Calculated properties

1. Hf2TiSe4Te2 [C2/m], substitutional Y impurity at the Hf site (YHf), substitution level 1/6: r2SCAN density of states within about 0.4 eV of the Fermi energy 0.227 states/eV per atom
2. LaFeSi2 [Cmcm], Al substituting for Si (5-fold site), 1 in 16: r2SCAN a-axis lattice constant 4.186 Å, b lattice parameter 17.14 Å, c lattice constant 4.055 Å, mean dopant–neighbour distance over the 5 closest atoms 2.429 Å, lattice volume change on a per-atom basis 0.834 %
3. V3Cr2Al2 [R-3m]: r2SCAN (remark: doubtful) ΔH_f -0.18 eV per atom
4. Tb2O2Te [I4/mmm]: PBEsol magnetization M 2.40 Bohr magnetons per atom
5. Fe2Al3 (001) [I4/mmm], film 7.1 angstroms in thickness: r2SCAN density of states within about 0.2 eV of the Fermi energy 0.508 states/eV per atom, maximum site-projected spin moment 0.056 Bohr magnetons
6. Ti4AlSnC2 (11-20) [P-6m2], film 7.7 angstroms in thickness: r2SCAN WF 3.47 eV
7. Bi5Sb3O14 [P-1]: PBEsol median energy of optical transitions 5.466 eV
8. Zr3Pd2Al [P4/mmm], substitutional Ta impurity at the Zr site (TaZr) (next to 4 Al, 4 Pd and 4 Zr), substitution level 1/12: r2SCAN energy of substitution 0.83 eV